Calculated properties

r2SCAN molecular dynamics predicts that a recoiling C atom in SiC (space group P63mc) (4H polytype, on one of the polytype's inequivalent sites, bonded to 4 Si, 192-atom cell at 0 K, kicked about 3° off [11-20], 36° from pointing at a bonded neighbour, on a line that passes 0.2 Å from the C atom 3.1 Å ahead, one trajectory after a recoil of 20.6 eV) has a final N_vac(C) of 1, a final N_vac(Si) of 0.00, a number of surviving interstitials, off-site atoms and antisites of 2, a number of atoms that replaced another atom of the same element of 0.00 and a final distance of the primary recoil atom from its original lattice site of 2.5 Å.